orthorhombic In2SeBr3Cl [Fmm2] / SCAN+rVV10 / formation energy -0.63 eV/atom
orthorhombic PdIrO4 [Cmmm], +1.5% biaxial strain parallel to (001) / M06-SX / computed band gap 0.00 eV
tetragonal GaRu2Sc3 [P4/mmm] / PBEsol / density of states within about 0.2 eV of the Fermi level 0.496 states/eV per atom / shear modulus (Hill average) 60.86 GPa / Young's modulus (Hill average) 157.0 GPa / elastic constant C11 227.4 GPa / elastic constant C12 78.88 GPa / elastic constant C13 87.36 GPa
orthorhombic Al2In2P3As [Fmm2] / r²SCAN+D4 / mean electronic relative permittivity 8.710 / long-wavelength refractive index (mean over directions) 2.951
ZrScSb [P4/nmm] / HSEsol / volume 21.6 Å³/atom
orthorhombic AlGaHf [Imma] / HISS / density of states within about 0.2 eV of the Fermi level 0.152 states/eV per atom
ScIrGa2 [Cmcm], at 4.5 GPa / HSE06 / computed band gap 0.00 eV
tetragonal Sn2Ru [I4/mcm], +1.6% biaxial (100) strain at constant perpendicular cell length / r²SCAN-L / density of states within about 0.2 eV of the Fermi level 0.643 states/eV per atom